wurtzite aluminum nitride, K-on-Al substitution, charge +1, spin 3/2, about C3v symmetry, nucleus: Al with 4 N at 1.86 to 1.89 Å, 1.89 Å from the atom with the most spin, mean of 6 alike by DD-PBE0 on HSE06 geometries (remark: a state with opposed spins is lower; the ground state is unsure) => net spin within the atom's Voronoi cell -0.003 electrons
iridium monosilicide [Pnma], freestanding 1.88 nm thick membrane with (001) surface orientation, made, 24-atomic-layer slab, both surfaces Si-terminated, unrelaxed spacing of 0.89 Å to the subsurface Ir layer, T = 300 K, transport along [010] by PBEsol + non-self-consistent spin-orbit coupling on rescaled r2SCAN geometries (remark: not checked against measurements) => Sharvin conductance per unit width 15.1 G₀/nm, ballistic conductance per unit cross-sectional area 0.624 ×10¹⁵ S/m², (G_bal/A)/(G_bal/A)_bulk 0.918, ratio of electrical conductivity to that of the bulk for a common constant relaxation time 0.750
dried amorphous SiO2 substrate with exposed, strained silicon sites and 1.4 × 10¹⁴ free OH groups per cm², C atom (in C2H8NSi; bonded to 3 H and N; one of 2 alike) of reacted SiH3(NMe2) (split into C2H8NSi (on O) and H (on Si)), coverage 0.69 × 10¹⁴ cm⁻² by HSE06 ΔSCF on r2SCAN+rVV10 geometries (remark: not checked against measurements; one small patch, and a learned potential made the glass; the surface is metastable, as it has a lower form; other products may be lower) => core-level C 1s binding-energy shift (relative to C bonded to 3 H and N in gaseous SiH3(NMe2)) -0.18 eV
Ta self-diffusion along the Σ3 (111)[1-10] symmetric tilt grain boundary in bcc Ta by PBEsol (remark: the same calculation in r2SCAN missed its lab check) => formation energy of a Ta vacancy, E_f^vac 0.52 eV
Ti at the fcc Cu Σ27 (115) symmetric tilt boundary about [1-10], occupying Cu lattice sites, 3.01 solutes per nm² by r2SCAN + Landauer transport (remark: this method missed its lab check on pure metals' clean boundaries; may depend on the cell's size; may not be converged) => excess specific resistance relative to the clean boundary 0.251 fΩ m², areal resistance 0.372 fΩ m², mean electron reflectance 29.6 %, ballistic Landauer conductance per unit area 0.7949 ×10¹⁵ S/m²
amorphous oxide with a metal composition of In:Ga:Zn = 3:1:2, O atom (bonded to 2 In, 1 Ga and 1 Zn; 3.30 Å from the defect) at an O vacancy with one H 3.3 Å away (charge -1; as H on metal; the missing O was bonded to 3 In and 1 Zn; the metals nearest to the vacant site are In at 1.7 Å, In at 2.1 Å, In at 2.5 Å, In at 2.7 Å and Zn at 3.7 Å) by r2SCAN (remark: not checked against measurements; a learned potential made the glass; it may ionize in a larger cell; metals trap two of the electrons, and in HSE06 such forms are almost never as stable as charge +1; without the cell's charged background, about 0.2 eV higher per unit of positive charge; with the core hole its sign may differ) => initial-state chemical shift of the O 1s binding energy from its mean in the defect-free film -0.22 eV, O 1s BE shift (initial state only, same atom, defective minus pristine) 0.01 eV
wurtzite gallium(III) nitride [P63mc], defect pair of H at an interstitial site and a Fe-on-Ga substitution, total magnetic moment 5 μB for q = +1 and 4 μB for q = 0, metastable configuration at q = 0 by DD-r2SCAN => (0/+1) thermodynamic transition level above the valence band edge 1.81 eV, donor ionization energy (0/+1) 1.88 eV
monoclinic ZrO2 [P21/c], La on Zr's site next to Si on Zr's site, charge 0, spin 1/2, about C1 symmetry, nucleus: Zr with 7 O at 2.03 to 2.24 Å, 2.22 Å from the atom with the most spin by PBEsol on HSE06 geometries (remark: a lower, rearranged state exists; the isotropic part is numerically unsure by about 3 MHz; the isotropic part lacks core polarization) => ⁹¹Zr Fermi contact term A_iso 7.05 MHz